Simulation summary

Compound; Space group; Case; Method; Remark; Result; observed
PdCu5; Cmmm; (100) surface, 3.7 Å film; r2SCAN+SOC; -; density of states within about 0.2 eV of the Fermi energy 0.305 states/eV per atom; -
TaIr2; #65; (0 1 0)-oriented surface, 12.0 Å film; PBEsol; -; density of states within about 0.2 eV of the Fermi energy 0.637 states/eV per atom; -
MgSc4Al5; P4/mmm; (101) surface, 6.2 Å film; LDA; doubtful: it includes the strain energy of another functional's geometry; surface energy σ 1.54 J/m^2; -
Cd2Hg4Se3S3; #1; -; SOGGA11; -; mean atomic volume 30.3 Å³ per atom; -
Y7Au2Te2; #44; aluminum-on-gold substitution, 1 in 6; r2SCAN+rVV10+SOC; doubtful: it includes the strain energy of another functional's geometry; substitution energy 1.26 eV; -
Ta2Mo3; #139; neutral molybdenum-on-tantalum antisite, 25-atom cell, Mo-rich; PBEsol; -; formation enthalpy -0.13 eV; -
Ti2Ta2GeSi; P4mm; neutral Kr interstitial, 24-atom cell; PBEsol; -; density of states within about 0.4 eV of the Fermi energy 0.568 states/eV per atom; -
Hf2TaSnS8; P3m1; neutral S vacancy (site 7 of 8), 48-atom cell; rVV10; -; density of states within about 0.4 eV of the Fermi energy 0.325 states/eV per atom; -
Sr2CuO2ClBr; I4mm; (100) surface, 7.9 Å film; r2SCAN; -; density of states within about 0.2 eV of the Fermi energy 0.308 states/eV per atom; -
Zr5MoRh4; #123; (1 0 1)-oriented surface, 12.9 Å film; HSE06; -; vacuum work function 3.87 eV; -
NiAs-type aluminum arsenide; #194; -; MVS; -; density of states within about 0.4 eV of the Fermi energy 0.157 states/eV per atom; -
Cs2Al2P2S; #12; (0 1 0)-oriented surface, 5.9 Å film; TASK; -; E_vac − E_VBM 3.66 eV; -
La8Ag2Al; #12; (1 1 0)-oriented surface, 9.8 Å film; HSE06; -; density of states within about 0.2 eV of the Fermi energy 0.996 states/eV per atom; -
Y2Ir3Ga; #194; zinc-on-gallium substitution, 1 in 6; r2SCAN+SOC; -; substitution energy 0.69 eV; -
Ba2PbB6O12; #148; strontium-on-barium substitution, 1 in 4; r2SCAN+rVV10; -; substitution energy 0.13 eV; -
gamma-indium monoselenide; -; hafnium-on-indium substitution (site 2 of 2), 1 in 14; TM; -; "calculated max. energy gap near EF 0.407 eV; calculated energy gap between occupied and unoccupied states 0.000 eV"; undoped InSe (γ, R3m): band gap = 1.25 eV (single crystal, 298 K, PL peak energy, exfoliated multilayer flake about 20 nm thick, photoluminescence)
Nb2Se; #129; freestanding sheet, 2 layers; rev-vdW-DF2; -; cleavage energy Ecl 0.50 J/m^2; -
TaSn3S2Se6; #156; neutral sulfur vacancy (next to 3 Ta), 36-atom cell, from the pure elements; rVV10; -; formation enthalpy 2.63 eV; -
W4Mo4Cr; Fmmm; (010) surface, 9.3 Å film; vdW-DF-C09; doubtful: it includes the strain energy of another functional's geometry; surface energy σ 3.85 J/m^2; -
Rh3CoGa4; #123; (1 1 0)-oriented surface, 8.4 Å film; HSE06; doubtful: the k-mesh, or the interpolation on it, may be too coarse; vacuum work function 4.70 eV; -
RbGaF3; #1; -; HSE06; -; "a-axis length 4.658 Å; b-axis lattice constant 6.870 Å; length of lattice vector c 7.031 Å"; -
IrPt3; #221; -; r2SCAN; -; density of states within about 0.4 eV of the Fermi energy 1.350 states/eV per atom; -
ZrTi2VN4; #166; -; PBEsol; -; "elastic stiffness coefficient c33 503.7 GPa; elastic stiffness coefficient c44 219.4 GPa; Poisson's ratio (Hill) 0.245; polycrystalline longitudinal sound velocity 9.254 km/s; transverse acoustic velocity vT in polycrystalline form 5.378 km/s; Debye temperature ΘD from the average sound velocity 833.5 K"; -
MgNi4Sb; #216; -; PBEsol; -; density of states within about 0.4 eV of the Fermi energy 1.019 states/eV per atom; -